Compound & Space group & Functional & Remark & Effective mass of electrons [m_e] \\
\hline
KSc2NbO6 & C2/m & DFT (PBEsol) & - & 1.41 \\
Ba2ZrPbO6 & Fm-3m & TM & - & 0.38 \\
Ag2CuGaF6 & C2/m & DFT (PBEsol) & doubtful: two programs disagree under PBEsol & 0.89 \\
SrGe2Se3 & P-3m1 & SCAN & - & 0.20 \\
Be4ZnCdSe6 & P1 & DFT (LDA) & - & 0.18 \\
NaLiIn2Te4 & I-4 & DFT (LDA) & - & 0.19 \\
Na3TaSeS3 & Cm & hybrid DFT (HSE06) & - & 1.01 \\
GaSeBr & P21/m & rVV10 & - & 0.32 \\
MgCd5HfO8 & Immm & DFT (r2SCAN) & - & 0.23 \\
KMg2BO3Br2 & R32 & hybrid DFT (HSE06) & - & 0.45 \\
BaPbF4 & P4/mmm & DFT (r2SCAN) & - & 0.53 \\
InGaAl2Sb4 & Cm & DFT (LDA) & doubtful: the gap is so narrow that the bands may be inverted & 0.03 \\
Be2SrAs2 & P-3m1 & SOGGA & doubtful & 0.37 \\
CaHgSe2 & R-3m & GLLB-SC & - & 0.13 \\
AcZn2PAs3N & Cm & DFT (r2SCAN) & doubtful & 0.42 \\
CdAl4P4Se & R3m & r2SCAN+D3(BJ) & - & 0.35 \\
Sr3Ag2Mg2P4 & P-3m1 & AM05 & - & 0.39 \\
Al4Te4BrClI2 & P1 & r2SCAN+D3(BJ) & - & 0.37 \\
WMo2STe2Se3 & Cm & r2SCAN+rVV10 & - & 0.63 \\
NaLiZnSiSe4 & Pc & DFT (r2SCAN) & - & 0.31 \\
Sc2H2O2SeS & Pm & DFT (LDA) & - & 1.87 \\
SnHf4O9 & C2 & optB86b-vdW & - & 1.76 \\
Ca4Sn2TeSe5 & C2/m & DFT (r2SCAN) & - & 0.27 \\
Al3InAsSb3 & Cm & DFT (r2SCAN) & - & 0.16 \\